- reaction Rh(cod)(Cp)* → Rh(Cp)* + cod* on Rh(111) precovered with 3.8 NH per nm², 1.57 nm² cell, cod: 1,5-cyclooctadiene: rev-vdW-DF2 (remark: this method missed its lab check on clean surfaces' barriers; DFT didn't follow the whole path) forward barrier E_a,fwd, referenced to the adsorbed reactant 1.94 eV, saddle-point energy with respect to the gaseous reactant 0.94 eV
- cubic iridium (Ir) (space group Fm-3m), Ru_Ir: r²SCAN (remark: not checked against measurements) E_sol(Ru) vs. bulk Ru -0.19 eV
- SiH2Cl2(ads) on (Co,Si)-terminated CoSi(100) with preadsorbed Co (20.5 nm⁻²), surface cell area 1.17 nm²: optB88-vdW//rev-vdW-DF2 (remark: the same calculation in rev-vdW-DF2 missed its lab check on clean surfaces; it may split as it lands; an adsorbed state may be short-lived; it binds differently on the clean surface) ΔE_ads relative to the clean surface (positive = weaker adsorption) 0.88 eV
- MoO2I on Mo(110): RPBE//rev-vdW-DF2 (remark: the same calculation in rev-vdW-DF2 missed its lab check on binding energies; a bond is so stretched that an adsorbate may be little more than its pieces; some starts fell apart, so it may be short-lived) harmonic ΔG_ads at 200 °C, 10 Pa -2.86 eV, harmonic ΔG_ads at 300 °C, 10 Pa -2.55 eV, harmonic ΔG_ads at 400 °C, 10 Pa -2.25 eV
- gas-phase EI fragmentation BHI2 + e⁻ → [BHI]⁺ + I + 2e⁻: PBE0-D3(BJ)//ωB97X-D3(BJ) (remark: not checked against measurements) thermochemical threshold at 0 K 10.97 eV
- amorphous phase of In-Ga-Zn-O with 1:3:2 cation stoichiometry, O atom (bonded to 1 In and 3 Zn; 3.20 Å from the defect) at an O vacancy holding one H (charge -1; as H on metal; the missing O was bonded to 1 Ga and 3 Zn; nearest metals Ga at 1.6 Å, Zn at 1.6 Å, Ga at 2.0 Å, Ga at 3.2 Å and Ga at 3.3 Å): HSE06 on r2SCAN geometries (remark: such values missed their lab check; a learned potential made the glass; it may ionize in a larger cell; metals trap two of the electrons, and in HSE06 such forms are almost never as stable as charge +1) C_Q(¹⁷O) -2.01 MHz
- hydroxylated low-quartz SiO2(0001) with 9.7 geminal Si-OH per nm², etch step (*O)2SiF2 + HF(g) → (*O)SiF3 + *OH (HF breaking the Si-O back bond, with a neighbouring group of the surface as the proton's relay), 1.44 nm² surface cell: rev-vdW-DF2//r2SCAN+rVV10 (remark: r2SCAN+rVV10 missed its lab check on barriers; a higher saddle may lie on the way; the saddle covers only a later part of the step) ΔE‡ relative to the adsorbed state 1.07 eV, E_TS − E_separated reactants 0.56 eV
- gas-phase reaction Si(NMe2)3(OiPr) → SiH(NMe2)3 + Me2CO: transition-state theory on r2SCAN-D4//PBE0-D3(BJ) (remark: not checked against measurements) lg(k∞/s⁻¹) at T = 200 °C -17.2, lg(k∞/s⁻¹) at T = 300 °C -11.8, lg(k∞/s⁻¹) at T = 400 °C -8.1
- orthorhombic ZrPdSi (space group Pnma), r²SCAN geometry, b < a < c setting: LAK + Boltzmann transport with a constant mean free path (remark: not checked against measurements; its Fermi surface is small, so slight doping could change this greatly) orbital MR (B ⊥ I, Bλ = 100 T nm, three-axis average) 4.6 %, orbital MR (B ⊥ I, Bλ = 1000 T nm, three-axis average) 150 %, three-axis-averaged longitudinal orbital magnetoresistance at Bλ = 100 T·nm 0.94 %, three-axis-averaged longitudinal orbital magnetoresistance at Bλ = 1000 T·nm 15 %
- B-Ta2O5 (space group C2/c), vanadium (V, which isn't a vacancy) on Ta's site: HSE (remark: a charge may not be stable; this method missed its lab check) lowest stable defect charge state -3 e
- amorphous phase of In-Ga-Zn-O with 1:1:4 cation stoichiometry, O atom (bonded to 2 In and 1 Zn at 1.93 to 2.16 Å), pristine, quenched model 1: r²SCAN (remark: such values missed their lab check; a learned potential made the glass) C_Q(¹⁷O) 2.97 MHz, asymmetry η_Q of the quadrupole coupling tensor 0.65
- SiO2 on the (001) surface of Si0.75Ge0.25 constrained in plane to the silicon lattice, O atom (bonded to 2 Si at 1.62 to 1.64 Å with an angle of 133°; 3.4 Å from the defect's centre; 3.0 Å into the amorphous SiO2 from the interface) at an O vacancy (charge 0; 0.7 Å into the amorphous SiO2 from the interface) in a stack: r2SCAN ΔSCF on HSE06 geometries (remark: atoms' shifts narrowly missed their lab check; one small model of the interface; the alloy is an ordered stand-in) ΔE_B(O 1s) relative to the same atom in the defect-free system 0.01 eV